NiAgBi₂ in P3̄m1, #164, (011̄2) surface, spin polarization neglected / r2SCAN+rVV10 / surface formation energy 0.84 J/m²
La₁₂Ni₆Ga in Im3̄, #204, (100) surface, spin polarization neglected / r2SCAN meta-GGA / surface formation energy 0.85 J/m²
Sr2Cu6P5 in I4/mmm, (116) surface / DFT (PBEsol) / surface formation energy 0.87 J/m²
RhAg₈ in I4/mmm, #139, (110) surface / r2SCAN meta-GGA / surface formation energy 1.00 J/m²
zircon-type LuVO₄ in I4₁/amd, #141, (310) surface / r2SCAN meta-GGA / surface formation energy 0.85 J/m²
Mn3RhAs4 in P2/m, (101) surface / r2SCAN meta-GGA / surface formation energy 0.85 J/m²
Ta2Be in I4/mcm, (332) surface / r2SCAN meta-GGA / surface formation energy 3.01 J/m²
Al₈Sb₇P in F4̄3m, #216, (311) surface / r2SCAN meta-GGA (remark: may be polar) / surface formation energy 0.87 J/m²